Computed values

1. Fe4Ir (I4/m): r2SCAN ε<sub>2</sub> at 0.5 eV excluding the intraband (Drude) term 59, ε<sub>2</sub> at 0.75 eV excluding the intraband (Drude) term 50, ε<sub>2</sub> at 1 eV excluding the intraband (Drude) term 39, ε<sub>2</sub> at 1.25 eV excluding the intraband (Drude) term 35, ε<sub>2</sub> at 1.5 eV excluding the intraband (Drude) term 30, ε<sub>2</sub> at 2 eV excluding the intraband (Drude) term 21
2. BaSr<sub>6</sub>Mg<sub>6</sub> (Immm): r2SCAN Bader partial charge averaged over Ba sites 0.85 e, Bader partial charge averaged over Sr sites 1.00 e, Bader partial charge averaged over Mg sites -1.14 e